Task: estimate the SevenNet-l3i5 (machine-learned potential) result for As1 In2 Li2 Sb3 Sn2 in Fmm2.
Answer: energy of formation -0.14 eV/atom

Q: What does MACE-MPA-0 (machine-learned potential) give for the indium niobium carbide InNbC₂ in P3m1 (P3m1 order with 38% unlike pairs)?
A: The energy of formation is 0.55 eV/atom.

Q: What does MACE-MPA-0 (machine-learned potential) give for Sr2AsNbTe6 in P-3m1?
A: The energy of formation is -0.64 eV/atom.

Q: What does MACE-MPA-0 (machine-learned potential) give for the lanthanum palladium arsenide La₃Pd₃As₄ in I4̄3d?
A: The energy of formation is -1.05 eV/atom.

Q: What does rev-vdW-DF2 give for HfZr3Si4 in Pm?
A: The energy of formation is -0.91 eV/atom.

Task: estimate the PET-MAD-S 1.6 (machine-learned potential) result for the Ba-Lu-Ta compound BaLu₂Ta in P6̄m2.
Answer: energy of formation 0.44 eV/atom

Task: estimate the PET-MAD-S 1.6 (machine-learned potential) result for ZrNb5N6 in R32.
Answer: energy of formation -1.44 eV/atom

Q: What does PBE give for Ge11 Si1 in Cm?
A: The energy of formation is 0.01 eV/atom.

Task: estimate the PET-OMAD-S (machine-learned potential) result for As1 In2 P1 in R3m.
Answer: energy of formation -0.19 eV/atom

Task: estimate the SevenNet-0 (machine-learned potential) result for the Rh-Ni-Al compound RhNi₃Al₄ in P4/mmm.
Answer: energy of formation -0.78 eV/atom

Q: What does r2SCAN give for Bi1 O2 Te1 Y1 in I4mm?
A: The energy of formation is -2.11 eV/atom.

Task: estimate the AM05 result for the cadmium tin telluride CdSn₃Te₄ in Pm3̄m (remark: doubtful: it includes the strain energy of another functional's geometry).
Answer: energy of formation -0.26 eV/atom

Task: estimate the PET-OMAD-S+D3(BJ) (machine-learned potential) result for S1 Se1 W1 in P3m1.
Answer: energy of formation -0.79 eV/atom

Task: estimate the PBEsol result for MgSnZn2O4 in Cm.
Answer: energy of formation -1.60 eV/atom

Task: estimate the LDA result for Zr2Nb3N5 in R-3m (remark: doubtful: it includes the strain energy of another functional's geometry).
Answer: energy of formation -1.92 eV/atom

Q: What does PBEsol give for La4Se3 in R-3m?
A: The energy of formation is -1.64 eV/atom.